{"formula": "trigonal Nb₂S₃Se", "sg": "P3m1", "case": "neutral selenium monovacancy (V_Se), supercell of 24 atoms", "xc": "PBE+D3(BJ)", "average outward displacement of the defect's nearest neighbors [angstrom]": 0.141, "largest displacement of a host atom [angstrom]": 0.379}
{"formula": "cubic HfSiO₄ (hafnium(IV) silicate)", "sg": "F4̄3m", "case": "neutral silicon monovacancy (V_Si), supercell of 24 atoms", "xc": "DFT-PBEsol", "average outward displacement of the defect's nearest neighbors [angstrom]": -0.111, "largest displacement of a host atom [angstrom]": 0.607}
{"formula": "Hg4ZnSe5", "sg": "Cm", "case": "neutral Se vacancy (site 3 of 5), 30-atom cell", "xc": "DFT-PBEsol", "average outward displacement of the defect's nearest neighbors [angstrom]": -0.198, "largest displacement of a host atom [angstrom]": 1.927}
{"formula": "trigonal InGa₃N₄", "sg": "P3m1", "case": "neutral nitrogen monovacancy (V_N) (site 1 of 4), supercell of 32 atoms", "xc": "DFT-PBE", "average outward displacement of the defect's nearest neighbors [angstrom]": -0.066, "largest displacement of a host atom [angstrom]": 0.157}
{"formula": "zinc-blende cadmium monosulfide", "sg": "F4̄3m", "case": "neutral cadmium monovacancy (V_Cd), supercell of 32 atoms", "xc": "DFT-PBE", "average outward displacement of the defect's nearest neighbors [angstrom]": -0.073, "largest displacement of a host atom [angstrom]": 0.073}
{"formula": "trigonal TaNbC₂", "sg": "P3m1", "case": "neutral tantalum-on-niobium antisite defect (Ta_Nb), supercell of 36 atoms", "xc": "DFT-PBEsol", "average outward displacement of the defect's nearest neighbors [angstrom]": -0.007, "largest displacement of a host atom [angstrom]": 0.007}
{"formula": "tetragonal GeSi₅N₈", "sg": "I4̄", "case": "neutral nitrogen monovacancy (V_N) (next to 3 Si), supercell of 28 atoms", "xc": "DFT-PBE", "average outward displacement of the defect's nearest neighbors [angstrom]": -0.048, "largest displacement of a host atom [angstrom]": 0.175}
{"formula": "monoclinic In₄Ga₂P₃As₃", "sg": "Cm", "case": "neutral arsenic monovacancy (V_As) (next to 3 Ga and 1 In), supercell of 36 atoms", "xc": "DFT-r2SCAN", "average outward displacement of the defect's nearest neighbors [angstrom]": -0.152, "largest displacement of a host atom [angstrom]": 0.942}
{"formula": "monoclinic TaAsP", "sg": "C2/m", "case": "neutral phosphorus-on-arsenic antisite defect (P_As), supercell of 36 atoms", "xc": "DFT-r2SCAN", "remark": "doubtful: the result may have an error that comes from the set-up or the analysis", "average outward displacement of the defect's nearest neighbors [angstrom]": -0.012}
{"formula": "tetragonal Zn₂TeSe", "sg": "P4̄m2", "case": "neutral tellurium monovacancy (V_Te), supercell of 32 atoms", "xc": "DFT-PBEsol", "average outward displacement of the defect's nearest neighbors [angstrom]": -0.143, "largest displacement of a host atom [angstrom]": 0.829}
{"formula": "orthorhombic TiWAl₄", "sg": "Amm2", "case": "neutral tungsten-on-titanium antisite defect (W_Ti), supercell of 36 atoms", "xc": "DFT-PBE", "average outward displacement of the defect's nearest neighbors [angstrom]": -0.003, "largest displacement of a host atom [angstrom]": 0.076}
{"formula": "V13Ni3", "sg": "P4/mmm", "case": "neutral Ni vacancy (site 2 of 3), 32-atom cell", "xc": "DFT-PBEsol", "average outward displacement of the defect's nearest neighbors [angstrom]": -0.125, "largest displacement of a host atom [angstrom]": 0.125}